Task: estimate the DFT (PBEsol) result for Ba$_{3}$CaFe$_{2}$Se$_{9}$ [P3m1, no. 156] (remark: not the ground state).
Answer: density 5.292 g/cm³, mean distance to the nearest neighbour 2.615 Å, lattice constant a 6.644 Å, lattice constant c 10.46 Å and mean distance from the Se site to its first shell of neighbours 2.483 Å

Task: estimate the DFT (r2SCAN) result for BaO (barium oxide) [P6$_{3}$/m, no. 176].
Answer: density 3.983 g/cm³, mean distance to the nearest neighbour 2.567 Å, lattice constant a 10.03 Å, lattice constant c 4.401 Å and shortest distance from Ba to another atom 2.567 Å
Experiment gives BaO (halite type, Fm-3m) a density of 6.02 g/cm³.

Q: What does DFT (r2SCAN) give for Sr$_{2}$Cu$_{2}$InSi [P4mm, no. 99]?
A: The density is 5.133 g/cm³, the mean distance to the nearest neighbour is 2.738 Å, the lattice constant a is 4.458 Å, the lattice constant c is 7.246 Å and the mean distance from the Cu site to its 2 nearest neighbours is 2.447 Å.

Task: estimate the DFT (r2SCAN) result for Mo$_{5}$W [Cmmm, no. 65].
Answer: density 11.71 g/cm³, mean distance to the nearest neighbour 2.730 Å, lattice constant a 4.461 Å, lattice constant b 13.38 Å, lattice constant c 3.153 Å and mean distance from Mo to its 8 nearest neighbours 2.731 Å

Q: What does DFT (r2SCAN) give for SnPbCl$_{4}$ [P$\bar{1}$, no. 2]?
A: The density is 4.318 g/cm³, the mean distance to the nearest neighbour is 2.706 Å, the lattice constant a is 7.106 Å, the lattice constant b is 7.135 Å, the lattice constant c is 7.902 Å and the mean distance from Pb to its 7 nearest neighbours is 2.994 Å.

Task: estimate the DFT (r2SCAN) result for GaAl$_{2}$As$_{2}$Bi [I$\bar{4}$m2, no. 119].
Answer: density 5.207 g/cm³, mean distance to the nearest neighbour 2.524 Å, lattice constant a 4.165 Å, lattice constant c 17.74 Å and mean distance from the Bi site to its 4 nearest neighbours 2.679 Å

Task: estimate the DFT (r2SCAN) result for Cd$_{2}$HgSSe$_{2}$ [Cmc2$_{1}$, no. 36].
Answer: density 6.108 g/cm³, mean distance to the nearest neighbour 2.585 Å, lattice constant a 12.87 Å, lattice constant b 7.426 Å, lattice constant c 7.004 Å and mean distance from the Cd site to its 4 nearest neighbours 2.628 Å

Task: estimate the hybrid DFT (HSE06) result for Ca$_{3}$Sn$_{2}$PbTe$_{6}$ [C2/m, no. 12].
Answer: density 5.609 g/cm³, mean distance to the nearest neighbour 3.183 Å, lattice constant a 14.32 Å, lattice constant b 6.398 Å, lattice constant c 9.062 Å and β of the conventional cell 108.4 °

Q: What does hybrid DFT (HSE06) give for Rb$_{4}$AuCl$_{3}$ [Pm$\bar{3}$m, no. 221]?
A: The density is 3.439 g/cm³, the mean distance to the nearest neighbour is 3.389 Å, the lattice constant a is 6.779 Å and the mean distance from the Rb site to its 6 nearest neighbours is 3.389 Å.

Q: What does DFT (r2SCAN) give for Ti$_{3}$VRh$_{2}$Pt$_{2}$ [Fmmm, no. 69] (remark: not the ground state; doubtful)?
A: The density is 11.19 g/cm³, the mean distance to the nearest neighbour is 2.716 Å, the lattice constant a is 7.395 Å, the lattice constant b is 7.959 Å, the lattice constant c is 7.973 Å and the mean distance from V to its 12 nearest neighbours is 2.750 Å.

Q: What does DFT (r2SCAN) give for Zr$_{2}$NbSi$_{2}$ [P4/mbm, no. 127]?
A: The density is 6.202 g/cm³, the mean distance to the nearest neighbour is 2.594 Å, the lattice constant a is 6.884 Å, the lattice constant c is 3.747 Å and the mean distance from the Nb site to its 4 nearest neighbours is 2.724 Å.

Q: What does DFT (r2SCAN) give for YTiSb [P4/nmm, no. 129]?
A: The density is 6.143 g/cm³, the mean distance to the nearest neighbour is 2.941 Å, the lattice constant a is 4.195 Å, the lattice constant c is 7.942 Å and the mean distance from the Ti site to its 8 nearest neighbours is 2.921 Å.

Task: estimate the DFT (r2SCAN) result for Hg3SSe2 [Cc].
Answer: density 7.736 g/cm³, mean distance to the nearest neighbour 2.604 Å, lattice constant a 7.465 Å, lattice constant b 12.94 Å, lattice constant c 7.462 Å and β of the conventional cell 109.4 °

Q: What does DFT (r2SCAN) give for BeHg$_{3}$S$_{4}$ [P$\bar{4}$3m, no. 215]?
A: The density is 6.818 g/cm³, the mean distance to the nearest neighbour is 2.299 Å, the lattice constant a is 5.646 Å and the mean distance from the Hg site to its 4 nearest neighbours is 2.562 Å.

Task: estimate the r²SCAN+rVV10 result for BiSnSbTe$_{4}$ [R3m, no. 160].
Answer: density 6.845 g/cm³, mean distance to the nearest neighbour 3.079 Å, lattice constant a 4.376 Å, lattice constant c 42.12 Å and mean distance from the Bi site to its 6 nearest neighbours 3.159 Å

Task: estimate the DFT (r2SCAN) result for Ga$_{5}$N$_{2}$P$_{2}$As [R3m, no. 160].
Answer: density 5.023 g/cm³, mean distance to the nearest neighbour 2.141 Å, lattice constant a 3.628 Å and mean distance from the Ga site to its first shell of neighbours 2.223 Å